First-principles data

| formula | space group | system | measured | functional | result |
|---|---|---|---|---|---|
| orthorhombic AgMn2Li4As3 | Pmm2, No. 25 | - | - | DFT-r2SCAN | density 4.57 g/cm³; energy above competing phases 29 meV/atom; cohesive energy 3.05 eV/atom |
| monoclinic MnCd2S3 | Cm, No. 8 | - | - | DFT-r2SCAN | density 4.32 g/cm³; energy above competing phases 13 meV/atom; cohesive energy 3.27 eV/atom |
| monoclinic H5IO3 | C2, No. 5 | - | - | r²SCAN+D4 | density 2.46 g/cm³; energy above competing phases 81 meV/atom |
| orthorhombic UNiO4 | Imma, No. 74 | - | - | r²SCAN+U | density 8.26 g/cm³; energy above competing phases 5 meV/atom |
| monoclinic CuAlO5P | C2/m, No. 12 | - | - | DFT-r2SCAN | density 3.75 g/cm³; energy above competing phases 31 meV/atom; cohesive energy 5.44 eV/atom |
| rhombohedral lutetium(III) chloride | R-3, No. 148 | - | LuCl3 (C2/m): density 4 g/cm³ | r²SCAN+D4 | density 4.03 g/cm³; energy above competing phases -1143 meV/atom |
| monoclinic Pb3Rb2O7 | P2/m, No. 10 | - | - | r²SCAN+rVV10 | density 6.92 g/cm³; energy above competing phases 79 meV/atom; cohesive energy 3.78 eV/atom |
| ArNiF4 | P21/c | no spin | - | r²SCAN+rVV10 | density 3.24 g/cm³; cohesive energy 2.70 eV/atom; states at Fermi level 0.49 per eV per atom |
| trigonal zinc telluride | P-3m1, No. 164 | - | ZnTe (F-43m): density 5.636 g/cm³ (300 K); ZnTe (ZnS type, F-43m): cohesive energy 109 kcal/mol (atomization enthalpy at 298 K, thermochemical cycle) | r²SCAN+rVV10 | density 5.67 g/cm³; cohesive energy 2.52 eV/atom |
| rhombohedral indium(III) iodide | R-3, No. 148 | - | InI3 (P21/c): cohesive energy 2.06 eV per atom (heats of formation); InI3 (monoclinic, P21/c): density 4.69 g/cm³ (298 K) | r²SCAN+rVV10 | density 5.28 g/cm³; energy above competing phases -131 meV/atom; cohesive energy 2.37 eV/atom |
| monoclinic Al2Fe3Ag5Se10 | Pm, No. 6 | - | - | DFT-r2SCAN | density 5.30 g/cm³; energy above competing phases 20 meV/atom; cohesive energy 3.51 eV/atom |
| tetragonal BeSiSe3 | I-42d, No. 122 | - | - | r²SCAN+rVV10 | density 4.30 g/cm³; energy above competing phases 41 meV/atom; cohesive energy 4.00 eV/atom |